Crystal & Symmetry & System & Method & Result \\
\hline
TaVSi2As2 & P4mm & - & DFT (r2SCAN) & unit-cell edge length a 3.446 angstrom; lattice parameter c 7.670 angstrom \\
Rb2AcOsO6 & Fm-3m & Sr substitutional on Rb, 1 out of 8 & DFT (r2SCAN) & unit-cell edge length a 8.686 angstrom; average distance from the impurity site to the 12 nearest atoms 2.959 angstrom; atomic volume change ΔΩ/Ω_0 -0.738 % \\
SiGeO4 & Cmmm & Al substitutional on Si, 1 out of 4 & DFT (PBEsol) & unit-cell edge length a 6.144 angstrom; lattice parameter b 6.150 angstrom; lattice parameter c 2.814 angstrom; average distance from the impurity site to the 6 nearest atoms 1.887 angstrom; atomic volume change ΔΩ/Ω_0 1.853 % \\
Li2SnGeS4 & Cm & - & DFT (r2SCAN) & unit-cell edge length a 8.333 angstrom; lattice parameter b 9.195 angstrom; lattice parameter c 5.953 angstrom \\